Task: estimate the rev-vdW-DF2 result for the band of the Si-N stretch of NH2 bonded to Si (mixed with the motion of the slab's own bonds; 3 modes per cell) at the reacting site before the step N-H* + Hf(NEtMe)4 → N-Hf(NEtMe)3* + HNEtMe on β-Si3N4(0001) with 6.0 NH2 and 6.0 NH per nm² (1.5 nm² cell) (remark: not checked against measurements).
Answer: infrared intensity (per cell, field normal to the surface) 56 km/mol

Q: What does r²SCAN+rVV10 give for the reaction O-H* + Mo(NtBu)2(NMe2)2 → O-Mo(NtBu)(NHtBu)(NMe2)2* (addition across a double bond) on α-cristobalite SiO2(101) with 4.9 Q3 silanols (single Si-OH) per nm² (1.63 nm² slab cell)?
A: The H-N distance at the transition state (a bond that the reaction forms) is 1.24 Å, the Mo-O distance at the transition state (a bond that the reaction forms) is 2.62 Å, the O-H distance at the transition state (a bond that the reaction breaks) is 1.24 Å and the lower bound on the transition state's imaginary frequency is 889 cm-1.

Task: estimate the HSE06 on r²SCAN geometries result for an In atom (bonded to 5 O; 2.81 Å from the defect) at interstitial H (charge -1; as a hydroxyl; nearest metals Ga at 2.4 Å, In at 2.8 Å, In at 2.8 Å, Ga at 2.9 Å and Zn at 2.9 Å) in underdense amorphous InGaZnO4 of density 5.53 g/cm³ (remark: such values missed their lab check, which had only other elements; a learned potential made the glass; it may ionize in a larger cell; metals trap two of the electrons, and in HSE06 such forms are almost never as stable as charge +1; includes a lasting rearrangement of the glass).
Answer: quadrupole coupling C_Q of ¹¹⁵In -138 MHz

Q: What does r²SCAN molecular dynamics give for one impact of a neutral 15 eV Ar atom on Br-Si(100)(2×1) with one Si-Br bond on each dimer atom (incident along the normal, aimed at a point 0.1 Å from the highest atom, which is Br, on a line that passes 0.10 Å from Br 2.1 Å above the top and 0.70 Å from Si at the top, slab at 0 K, depths below the host's highest atom, negative above it) (remark: one trajectory, not a mean)?
A: The distance from the projectile to its nearest atom (at 66 fs) is 3.91 Å.

Task: estimate the optB88-vdW//rev-vdW-DF2 result for atomic Cu adsorbed on Al-terminated θ-CuAl2(001) precovered with 2.7 Al per nm² (simulation cell of 1.46 nm² in the surface plane) (remark: the same calculation in rev-vdW-DF2 missed its lab check on clean surfaces; the surface itself rearranges).
Answer: change in adsorption energy from the clean surface (positive if weaker) -0.53 eV

Task: estimate the r2SCAN result for an O atom (bonded to 2 In and 1 Ga; 3.16 Å from the defect) at an O vacancy (charge 0; the missing O was bonded to 1 In, 1 Ga and 2 Zn; nearest metals In at 1.5 Å, Ga at 1.8 Å, Zn at 1.8 Å, Zn at 2.8 Å and Ga at 3.7 Å) in amorphous phase of In-Ga-Zn-O with 2:1:1 cation stoichiometry (remark: not checked against measurements; a learned potential made the glass; with the core hole its sign may differ).
Answer: initial-state O 1s binding-energy shift (relative to its element's mean in the defect-free film) -0.54 eV and initial-state O 1s binding-energy shift (relative to the same atom without the defect) -0.01 eV

Q: What does transition-state theory on HSE06-D3(BJ)//r²SCAN+rVV10 give for the ligand transfer O* + CCl4 → O-CCl3* + Cl*, which hands Cl to a top Zn atom (originally bonded to 3 O) on wurtzite-type ZnO(10-10), clean surface (lateral cell area of 1.34 nm²) (remark: not checked against measurements)?
A: The log10 of the rate of crossing the barrier in s⁻¹ (from the gas at 1 Torr, per free site, 150 °C) is -2.6, the log10 of the rate of crossing the barrier in s⁻¹ (from the gas at 1 Torr, per free site, 250 °C) is -1.7, the log10 of the rate of crossing the barrier in s⁻¹ (from the gas at 1 Torr, per free site, 350 °C) is -1.0, the log10 of the rate constant of crossing the barrier in s⁻¹ (from the adsorbed state, 150 °C) is -0.2, the log10 of the rate constant of crossing the barrier in s⁻¹ (from the adsorbed state, 250 °C) is 2.3 and the log10 of the rate constant of crossing the barrier in s⁻¹ (from the adsorbed state, 350 °C) is 4.0.

Q: What does ωB97M-V/SMD//B3LYP-D4 give for the cleavage of the Ga–O bond by H3PO4 in water for the Ga(OH)F(H2O)-OGa(OH)2(H2O) cluster model of Ga2O3 (3 extra explicit H2O, [etchant] = 1 M, incoming ligand coordinates to the metal first) (remark: this method missed its lab check; includes the metal's uptake of water; the metal may hold too few waters; forms with a further bridge, which can be much lower, were left out)?
A: The Gibbs energy of the reactant complex relative to the separated reactants (25 °C) is 2.6 kJ/mol, the Gibbs energy of the first transition state relative to the separated reactants (Ga-O forms and H transfer, 25 °C) is 11.7 kJ/mol, the Gibbs energy of the intermediate relative to the separated reactants (with the bond whole and a new group other than water on the metal, 25 °C) is -49.4 kJ/mol, the Gibbs energy of the second transition state relative to the separated reactants (Ga-O breaks, 25 °C) is 1.3 kJ/mol and the Gibbs energy of the product complex relative to the separated reactants (25 °C) is -8.0 kJ/mol.

Task: estimate the r2SCAN result for a Ga atom (with a share of the trapped electrons; neighbours O at 1.88, 1.89 and 1.95 Å; nearest metal Ga at 2.57 Å; 1.76 Å from the defect) at an O vacancy (charge 0; the missing O was bonded to 2 Ga and 1 Zn; nearest metals Ga at 1.5 Å, Ga at 1.8 Å, Zn at 2.7 Å, Ga at 3.4 Å and Zn at 3.5 Å) in amorphous phase of In-Ga-Zn-O with 1:3:2 cation stoichiometry (remark: a learned potential made the glass).
Answer: gain of s electrons in the atom's sphere (relative to the same atom without the defect) 0.09

Q: What does DD-RSH-CAM + a hydrogenic model with r²SCAN's band mass give for Cu_i in indium nitride (remark: an unsure finite-size correction; a lower state may be missing; less sure for a partly filled d or f shell; this method missed its lab check)?
A: The transition level above valence band (+1/0) is 0.68 eV and the transition level below conduction band (+1/0) is 0.00 eV.

Q: What does ωB97M-V//r²SCAN+rVV10 give for the ligand transfer Cl* + Hhfac → hfac* + HCl, which hands hfac to a top Hf atom (originally bonded to 4 O and 3 Cl) on Cl-covered monoclinic HfO2(-111), 9.2 Cl atoms/nm² (lateral cell area of 1.31 nm²) (remark: not checked against measurements; includes the strain of a crowded layer)?
A: The adsorption energy before reaction (negative if bound) is -0.59 eV.

Task: estimate the rev-vdW-DF2 result for the reaction (EtCp)* → cyclo[C(CHCH3)CHCHCHCH]* + H* on Ni/Si-terminated NiSi(111) (remark: not checked against measurements).
Answer: reaction energy (each species adsorbed separately) 0.12 eV

Q: What does optB88-vdW//rev-vdW-DF2 give for the reaction Ru(CH2CHCHCH2)(PhEt)(g) + 11/3 O3(g) → Ru(s) + PhEt(g) + 4 CO2(g) + 3 H2O(g) (PhEt: ethylbenzene) (remark: this method missed its lab check, putting depositions too far uphill)?
A: The electronic reaction energy is -29.36 eV, the reaction free energy with each gas at 1 bar (200 °C) is -31.51 eV, the reaction free energy with each gas at 1 bar (300 °C) is -31.99 eV and the reaction free energy with each gas at 1 bar (400 °C) is -32.47 eV.

Task: estimate the r2SCAN result for a-Al2O3/a-InGaZnO4 interface with a nearby oxygen vacancy (layer: amorphous InGaZnO4, distance from interface 1: 0.2 Å, bonded atoms: 1 Al + 1 Ga + 1 Zn) (remark: one site in one model; a lower structure may be missing; the same calculation in HSE06 missed its lab check).
Answer: effective correlation energy U (charge +1) -1.02 eV

Task: estimate the ωB97X-D3(BJ) result for gaseous SiMe3(Me-amd) (name: (N,N'-dimethylacetamidinato)trimethylsilane).
Answer: Hirshfeld charge on the Si atom 0.42 e, least positive Hirshfeld charge on one methyl ligand -0.11 e, most positive Hirshfeld charge on one methyl ligand -0.10 e and Hirshfeld charge on the N,N'-dimethylacetamidinato ligand -0.11 e

Task: estimate the rev-vdW-DF2 result for an ordered monolayer of the thiol C11H24S (R-SH → RS* + ½ H2, R = undecyl) on bare Cu(111) (5.21 molecules per nm², 2 per cell) (remark: this kind of calculation missed its lab check; without the metal adatoms that real thiolates bind; such tilts were far too large).
Answer: mean tilt of the tails from the surface normal 32.5 degrees

Q: What does rev-vdW-DF2 give for the splitting of surface-bound PF into adsorbed fluorine and phosphorus atoms on Al/Co-terminated CoAl(110) (remark: the saddle is mainly another motion than the bond's breaking)?
A: The F-P distance in the transition state (breaking bond) is 1.70 Å, the magnitude of the transition state's imaginary frequency (rigid slab) is 79 cm-1, the net Bader charge on the adsorbate in the transition state is -0.58 e and the zero-point correction to the forward barrier is -0.02 eV.

Q: What does PBEsol ΔSCF on r²SCAN+rVV10 geometries give for a B atom (in BCl2; bonded to 2 Cl, and to 2 O of the surface) of reacted BCl3 (split into BCl2 (on Al and O) and Cl (on Al)) on clean α-Al2O3(0001) surface (0.73 nm⁻² coverage) (remark: not checked against measurements; other products may be lower)?
A: The core-level B 1s binding-energy shift (relative to B bonded to 3 Cl in gaseous BCl3) is -1.34 eV.

Task: estimate the rev-vdW-DF2 result for the sublimation Al2(C5H10N)2H4(s) → Al2(C5H10N)2H4(g) (C5H10N has SMILES C1CC[N-]CC1) (molecular crystal, space group P21/c, Z = 2 in the primitive cell) (remark: this method missed its lab check on differences between like compounds).
Answer: change in zero-point energy on sublimation -3.1 kJ/mol

Q: What does r²SCAN + Kubo-Greenwood on PBEsol geometries give for randomly placed Al atoms on Mo sites in Mo2N (space group I41/amd) (12.0 per 100 lattice sites, or 18% of the Mo sites, atoms at rest, averaged over directions) (remark: not checked against measurements; the perfect host distorts too; even the perfect host changes shape in PBEsol, so it may not keep this structure)?
A: The residual resistivity is 142 μΩ cm and the residual resistivity per defect concentration is 12 μΩ cm per % of sites.

Task: estimate the r²SCAN+rVV10 result for tBuNH2 adsorbed on a free monolayer of MoS2 (intact molecule, surface coverage 0.72 nm^-2) (remark: not checked against measurements).
Answer: adsorption energy (negative if bound) -0.38 eV

Task: estimate the PBEsol ΔSCF on r²SCAN geometries result for a vacancy of C next to a vacancy of C in 4H-SiC (space group P63mc) (4H polytype, charge -2, on the C site with 4 Si at 1.89 Å, atom: C with 4 Si at 1.84 to 1.89 Å, 3.2 Å from the defect) (remark: such values missed their lab check).
Answer: core-level C 1s binding-energy shift (relative to the same site in the perfect crystal) -1.07 eV and core-level C 1s binding-energy shift (relative to the mean over C's sites in the perfect crystal) -1.10 eV

Q: What does scalar-relativistic r²SCAN give for the isolated neutral Li–Os diatomic system (Φ = V/VC, with VC the bare-nucleus Coulomb repulsion, lowest electronic state found) (remark: not checked against measurements)?
A: The screening function (0.4 Å apart) is 0.0865, the screening function (0.45 Å apart) is 0.0696, the screening function (0.5 Å apart) is 0.0564 and the screening function (0.6 Å apart) is 0.0378.

Q: What does r2SCAN give for the Co adatom on Si-terminated fluorite CoSi2(311) (most stable bulk-truncated termination) (remark: not checked against measurements; its lowest form is Si vacancy plus Si adatom plus Co adatom; the vibrations may not be converged with the k-points; a lower path may exist; the vibrations' electronic state is unsure; this ideal face wouldn't be stable in equilibrium)?
A: The Vineyard attempt frequency (across [0-11]) is 130 THz.

Q: What does scalar-relativistic PBE0 give for the isolated neutral Y–Ir diatomic system (head-on impact, CM-frame energies, lowest electronic state obtained) (remark: not checked against measurements)?
A: The distance of closest approach (at 300 eV) is 0.946 Å, the distance of closest approach (at 1000 eV) is 0.711 Å and the distance of closest approach (at 3000 eV) is 0.521 Å.

Task: estimate the r²SCAN-D4//ωB97X-D3(BJ) result for the gas-phase dissociative electron attachment e⁻ + NiH(acac) → Ni(acac) + H⁻ (acac: acetylacetonato) (remark: not checked against measurements).
Answer: thermochemical threshold energy at 0 K 1.85 eV

Q: What does optB88-vdW//rev-vdW-DF2 give for an adlayer of NH on Pt(111) (1.29 nm² cell) (remark: the surface itself rearranges; at best metastable in rev-vdW-DF2)?
A: The mean formation energy per adsorbate (14.0 per nm², against NH3(g) and H2(g)) is 1.85 eV.

Q: What does PBE0-D3(BJ) give for the gas-phase reaction Sr(triaz)2 → Sr(triaz) + triaz (triaz: 1,3-diisopropyltriazenido) (remark: not checked against measurements)?
A: The bond dissociation enthalpy at 298 K is 378.9 kJ/mol and the reaction entropy at 298 K and 1 bar is 196 J/(mol K).

Task: estimate the rev-vdW-DF2 result for the reaction Mo(N(CH3)2)4* → Mo(N(CH3)2)3* + N(CH3)2* on Si-terminated tetragonal MoSi2(112) precovered with 15.7 Si per nm² (1.65 nm² cell) (remark: this method puts whole depositions too far uphill; the surface itself rearranges; the layer rearranges into a lower form than its reference; an adsorbed state may be short-lived; the search may have missed a lower arrangement of the layer; the layer is metastable).
Answer: reaction energy (each species adsorbed separately) -1.49 eV

Task: estimate the r²SCAN+rVV10 result for Si2H6 on unpassivated C54-TiSi2(001) (intact molecule, surface coverage 0.64 nm^-2) (remark: partly dissociated, with a bond stretched by over 18%; the thin slab distorts; the surface is metastable, as it has a lower form; at best metastable, as a reacted form is lower in r2SCAN+rVV10; some Bader basins are ill defined).
Answer: net Bader charge on the adsorbate -1.05 e

Q: What does binary-encounter-Bethe (BEB) theory on Hartree-Fock orbitals with an ωB97M-V threshold give for gaseous In(OiPr)3 (name: triisopropoxoindium) (remark: not checked against measurements)?
A: The electron-impact ionization rate coefficient (Maxwellian electrons, kT = 2 eV) is 6.5e-16 m³/s, the electron-impact ionization rate coefficient (Maxwellian electrons, kT = 3 eV) is 5.3e-15 m³/s, the electron-impact ionization rate coefficient (Maxwellian electrons, kT = 5 eV) is 3.6e-14 m³/s and the electron-impact ionization rate coefficient (Maxwellian electrons, kT = 10 eV) is 2e-13 m³/s.

Q: What does RPBE//r²SCAN+rVV10 give for the reaction I* + H* → HI(g) (recombinative desorption) at two bonded surface atoms (Ge-I and Ge-H) on otherwise hydrogen-terminated Si(110) surface (1.25 nm² slab cell) (remark: r2SCAN+rVV10 missed its lab check on barriers)?
A: The activation barrier is 1.74 eV, the reverse barrier (from the adsorbed products) is 0.03 eV and the overall barrier (largest rise from any state to a later one, desorption included) is 1.74 eV.